DFT results

a Ga dangling bond (backed by three N) near the interface of SiO2 on the polar faces of Al0.25Ga0.75N (0.6 Å into the Al0.25Ga0.75N from interface 1, the metal face, (0001), of Al0.25Ga0.75N against SiO2, total charge 0, reaction: among the atoms of Ga-Cl + H2O, a step that breaks Al-Cl and forms Al-O) was studied in HISS (remark: one path at one site in one model; a more direct path may be much lower; the reactants have a lower arrangement; not checked against measurements), where its E$_{TS}$ − E$_{IS}$ equals 0.28 eV.
Within HSE, a Si dangling bond bonded to two Si atoms and one Ge atom near the SiO$_{2}$/strained Si$_{0.75}$Ge$_{0.25}$(110) interface, Si$_{0.75}$Ge$_{0.25}$ at the in-plane lattice constant of Si (0.8 Å into the Si0.75Ge0.25 from interface 2, total charge +1, reaction: Si-H + H in a bond of the channel → bare Si + H2) (remark: one path at one site in one model; an end point may not be fully relaxed; more than one step, with one saddle converged; the reactants have a lower arrangement; this method missed its lab check) is found to have an E$_{TS}$ − E$_{IS}$ of 0.66 eV.
a first-layer C_Si antisite with one dangling bond and three C nearest neighbors close to the SiO$_{2}$ interface on the polar surfaces of 4H-SiC (model 4) (0.9 Å into the 4H-SiC from interface 1, the Si face, (0001), of 4H-SiC against SiO2, total charge 0, reaction: C-Cl + H2O → C-OH + HCl) was studied in HSE (remark: one path at one site in one model; the bonds that change differ from those named; not checked against measurements), where its E$_{TS}$ − E$_{IS}$ equals 2.52 eV, its back-reaction barrier, E$_{b}$,rev equals 2.19 eV and its ΔE = E$_{final}$ − E$_{initial}$ equals 0.32 eV.
Within HISS, an O vacancy near the interface of SiO2 on Si(110) (0.1 Å into the Si from interface 1, total charge 0, reaction: Si-Si + H2 → Si-H + H-Si) (remark: one path at one site in one model; not checked against measurements) is found to have an E$_{TS}$ − E$_{IS}$ of 2.32 eV, a back-reaction barrier, E$_{b}$,rev of 2.68 eV and a ΔE = E$_{final}$ − E$_{initial}$ of -0.36 eV.
Within r2SCAN+rVV10, a near-interface Ge dangling bond backed by three Ge, GeO$_{2}$ on Ge(111) (0.9 Å into the Ge from interface 2, total charge 0, reaction: Ge• + H2 → Ge-H + H) (remark: one path at one site in one model; the released atom ends up bonded, not free; not checked against measurements) is found to have an E$_{TS}$ − E$_{IS}$ of 1.37 eV, a back-reaction barrier, E$_{b}$,rev of 0.76 eV and a ΔE = E$_{final}$ − E$_{initial}$ of 0.61 eV.
Within r2SCAN+rVV10, a Ga dangling-bond centre with two As and one O neighbours near the interface of Al$_{2}$O$_{3}$ and cation-terminated In$_{0.5}$Ga$_{0.5}$As(001) (0.5 Å into the In0.5Ga0.5As from interface 1, the upper cation-terminated (001) face of In0.5Ga0.5As against Al2O3, total charge 0, reaction: among the atoms of Ga• + NH3, a step that breaks N-H and forms Ga-H and Al-O) (remark: one path at one site in one model; a more direct path may be much lower; not checked against measurements) is found to have an E$_{TS}$ − E$_{IS}$ of 1.58 eV.